electron-impact dissociative attachment of ZrO(OH)2 gas forming Zr(OH)2 and O⁻ by ωB97M-V//ωB97X-D3(BJ) (remark: not checked against measurements; a ground state's spin is unsure) => thermochemical threshold at 0 K 6.04 eV
gas-phase dissociative electron attachment e⁻ + InMe3(NHMe2) → InMe3⁻ + HNMe2 by ωB97M-V//ωB97X-D3(BJ) (remark: not checked against measurements) => thermochemical threshold at 0 K 0.60 eV
gas-phase dissociative ionization e⁻ + GeHMe2Cl → GeHMe2⁺ + Cl + 2 e⁻ by B2GP-PLYP-D3(BJ)//ωB97X-D3(BJ) (remark: not checked against measurements) => thermochemical threshold at 0 K 11.06 eV
gas-phase ion-pair formation e⁻ + GaHEt → GaEt⁺ + H⁻ + e⁻ by B2GP-PLYP-D3(BJ)//ωB97X-D3(BJ) (remark: not checked against measurements) => thermochemical threshold at 0 K 8.42 eV
gas-phase dissociative ionization e⁻ + HfCl3(OSiMe3) → HfCl3 + OSiMe3⁺ (rearranged) + 2 e⁻ by ωB97M-V//ωB97X-D3(BJ) (remark: not checked against measurements) => thermochemical threshold at 0 K 12.13 eV
gas-phase dissociative electron attachment e⁻ + AuCl(CNMe) → Au(CNMe) + Cl⁻, CNMe: methyl isocyanide by B2GP-PLYP-D3(BJ)//ωB97X-D3(BJ) (remark: not checked against measurements) => thermochemical threshold at 0 K 1.28 eV
dissociative attachment process e + SiH3F → F + SiH3⁻ in the gas phase by B2GP-PLYP-D3(BJ)//ωB97X-D3(BJ) (remark: not checked against measurements) => thermochemical threshold at 0 K 5.15 eV
electron-induced dipolar dissociation of gaseous ClOF into O⁻ and ClF⁺ by CCSD(T)//ωB97X-D3(BJ) (remark: not checked against measurements) => thermochemical threshold at 0 K 12.80 eV
gas-phase ion-pair formation e⁻ + GaMe2Cl → GaMe2⁺ + Cl⁻ + e⁻ by CCSD(T)//ωB97X-D3(BJ) (remark: not checked against measurements) => thermochemical threshold at 0 K 7.16 eV
gas-phase dipolar dissociation e⁻ + Cr(CO)3 → Cr(CO)2⁻ + CO⁺ + e⁻ by CCSD(T)//ωB97X-D3(BJ) (remark: not checked against measurements; a ground state's spin is unsure) => thermochemical threshold at 0 K 14.58 eV
reaction InCl(NH2)(g) + e⁻ → InCl(g) + NH2⁻(g) by ωB97M-V//ωB97X-D3(BJ) (remark: not checked against measurements) => thermochemical threshold at 0 K 0.26 eV
gas-phase dissociative ionization e⁻ + Mg(iPr-amd)2 → Mg(iPr-amd) + iPr-amd⁺ (rearranged) + 2 e⁻, iPr-amd: N,N'-diisopropylacetamidinato by r2SCAN-D4//ωB97X-D3(BJ) (remark: not checked against measurements) => thermochemical threshold at 0 K 10.04 eV
dissociative attachment process e + CHCl2Br → Cl + CHClBr⁻ in the gas phase by CCSD(T)//ωB97X-D3(BJ) (remark: not checked against measurements) => thermochemical threshold at 0 K 1.57 eV
the gas-phase dissociative electron attachment e⁻ + Ni(MeCp)(OH) → Ni(MeCp) + OH⁻ by PBE0-D3(BJ)//ωB97X-D3(BJ) (remark: not checked against measurements) => thermochemical threshold at 0 K 2.52 eV
gas-phase ion-pair formation e⁻ + AsH2(tBu) → AsH(tBu)⁺ (rearranged) + H⁻ + e⁻ by ωB97M-V//ωB97X-D3(BJ) (remark: not checked against measurements) => thermochemical threshold at 0 K 9.97 eV
electron-impact dissociative attachment of SiOClBr gas forming SiOCl and Br⁻ by CCSD(T)//ωB97X-D3(BJ) (remark: not checked against measurements) => thermochemical threshold at 0 K 0.32 eV